Q: What does HSE06 give for RhIn2 (Cmc21) (-3% uniaxial strain along [001]) (remark: without LO-TO splitting)?
A: The top zone-centre optical mode is 230 1/cm.